| compound | space group | case | theory | result |
|---|---|---|---|---|
| CdGeLi₂Se₂Te₂ | C2 | - | DFT-LDA | computed E_g 1.1 eV |
| Sr4Zr3O10 | I4/mmm | +2% uniaxial strain along [110] | PET-MAD-S 1.6 (machine-learned potential) | mean atomic volume 15 Å3/atom |
| Nb₈V | I4/mmm | - | DFT-LDA | mean density of states in a window of roughly ±0.2 eV centred on E_F 1.478 states/eV per atom |
| AuIn₂Sc₃ | P4/mmm | - | MACE-MPA-0 (machine-learned potential) | modulus of rigidity (Hill average) 27.11 GPa; E_Hill 71.10 GPa; elastic stiffness c11 96.48 GPa; elastic stiffness c12 31.94 GPa; elastic stiffness c13 59.54 GPa; elastic stiffness c33 70.48 GPa |